DFT results

compound  system  method  remark  avg. cation Bader charge, cation layer no. 1 from surface, avg. of both faces [e]  avg. cation Bader charge, cation layer no. 2 from surface, avg. of both faces [e]  avg. cation Bader charge, cation layer no. 3 from surface, avg. of both faces [e]
substrate-free GeO2 film (tetragonal rutile, P42/mnm) with (101) orientation and 6 layers of cations  2×1 supercell, 2 × (NH substituted for O) per 46 Å² cell on each surface  r2SCAN+rVV10  not checked against measurements  2.41  2.58  2.59
isolated slab with 5 metal-atom layers built from bulk antipolar Pbca ZrO2 in the (211) orientation  indices based on a 10.1 × 5.3 × 5.1 Å unit cell, -3% in-plane biaxial strain, no adsorbates  r2SCAN+rVV10  not checked against measurements  2.64  2.67  2.67